Simulation summary

Formula; Symmetry; System; observed; Functional; Remark; Result
LuCuAl; P6̄2m, #189; (101̄0)-oriented surface, film thickness 18.1 Å; -; r2SCAN meta-GGA; -; WF 3.5 eV
MgPbBr₄; P2/m, #10; Pb-site Sn, on 1 of 4 sublattice sites; -; MS0; doubtful: it includes the strain energy of another functional's geometry; substitutional energy 0.5 eV
Hf₃Co₂Ni₂Si₅; Pmm2, #25; neutral H interstitial defect, supercell of 24 atoms; -; HSEsol; -; mean density of states in a window of roughly ±0.4 eV centred on EF 0.307 states/eV per atom
Ba₂MgZn₃Ga₄; P4̄m2, #115; neutral vacancy on the Ga sublattice (site 1 of 3), supercell of 30 atoms; -; DFT-LDA; -; mean density of states in a window of roughly ±0.4 eV centred on EF 0.513 states/eV per atom
AgZn₄In; F4̄3m, #216; neutral vacancy on the In sublattice, relative to the pure elements, supercell of 24 atoms; -; PET-OMat-S (machine-learned potential); -; formation energy E_f 0.1 eV
BaSiF₆; Fm3̄m, #225; -; BaSiF6 (R-3m): formation enthalpy -2894 kJ/mol (298 K); r2SCAN-L; doubtful: it includes the strain energy of another functional's geometry; formation energy per atom -3.5 eV per atom
ZrNb3N4; P-6m2; -; -; HSE06 hybrid DFT; -; calculated bandgap 0.0 eV
tetragonal CsAuBr3 perovskite; I4/mmm; (100) surface, 7.6 Å film; -; r2SCAN meta-GGA; -; EA 5.0 eV
Mg₂PdGa₃; P6₃/mmc, #194; (101̄0)-oriented surface, film thickness 9.0 Å; -; HSE06 hybrid DFT; doubtful: it includes the strain energy of another functional's geometry; specific surface energy 0.7 J m-2
Ba2Au4AgZn3; C222; -; -; r2SCAN meta-GGA; -; "length of lattice vector a 6.683 angstrom; lattice parameter b 6.758 angstrom; unit-cell parameter c 10.25 angstrom"
ZrTi₂GeO₈; Cmm2, #35; neutral antisite Ti on the Ge sublattice, relative to the pure elements, supercell of 48 atoms; -; r2SCAN+D3(BJ)-ATM; doubtful: it includes the strain energy of another functional's geometry; formation energy E_f -4.9 eV
Mn₂Ga₂Si; P3̄m1, #164; (0001)-oriented surface, film thickness 10.0 Å; -; vdW-DF-cx; doubtful: it includes the strain energy of another functional's geometry; specific surface energy 1.9 J m-2
Rb₂LiIrH₆; P3̄m1, #164; (112̄0)-oriented surface, film thickness 11.8 Å; -; TASK; -; VBM depth below vacuum 3.9 eV
Nb5Cu4Si4; I4/m; Ge substituting for Si, 1 in 12; -; PET-OMat-S (machine-learned potential); -; substitutional energy 0.6 eV
Ti₂CuH₂; I4/mmm, #139; (100)-oriented surface, film thickness 7.8 Å; -; r2SCAN+rVV10; -; mean density of states in a window of roughly ±0.2 eV centred on EF 0.610 states/eV per atom
W5Ag; Cmmm; -; -; DFT (PBEsol); without LO-TO splitting; maximum zone-center phonon frequency (no LO-TO splitting) 205 cm^-1
TaRuRhGa; I4̄m2, #119; (100)-oriented surface, film thickness 10.3 Å; -; TM; doubtful: it includes the strain energy of another functional's geometry; specific surface energy 2.9 J m-2
Al₂B₄N₅As; R3, #146; Al-site Cd (site 2 of 2), on 1 of 8 sublattice sites; -; HSE06 hybrid DFT; -; "calculated largest Eg near the Fermi energy 3.262 eV; calculated HOMO-LUMO gap 0.829 eV; cell spin magnetic moment 1 Bohr magnetons; highest spin magnetic moment among all atomic sites 0.198 Bohr magnetons"
Sr₂Au; I4/mcm, #140; neutral N interstitial defect, supercell size: 24 atoms, chemical potential limit: Au-rich; -; HSE06 hybrid DFT; doubtful: it includes the strain energy of another functional's geometry; formation energy E_f -0.9 eV
Ga₂SSeTe; Cm, #8; (010)-oriented surface, film thickness 5.8 Å; -; HSE06 hybrid DFT; -; EA 3.8 eV
Sc₄AlN₅; I4/m, #87; Sc-site Sn, on 1 of 12 sublattice sites; -; mBJ; -; "calculated largest Eg near the Fermi energy 1.535 eV; calculated HOMO-LUMO gap 0.000 eV"
LiYPo₂; R3̄m, #166; -; -; r2SCAN meta-GGA; -; volume 31 Å³/atom
Ag2CuSnTe4; I-42m; (100) surface, 9.2 Å film; -; HISS; -; mean density of states in a window of roughly ±0.2 eV centred on EF 0.295 states/eV per atom
palmierite-type Ba₃Nb₂O₈; R3̄m, #166; Ba-site Zr (4-fold site), on 1 of 6 sublattice sites; -; r2SCAN+D3(BJ); doubtful: the moment doesn't fit the electron count, so bands are partly filled on this k-mesh; "cell spin magnetic moment 1.75 Bohr magnetons; highest spin magnetic moment among all atomic sites 0.494 Bohr magnetons"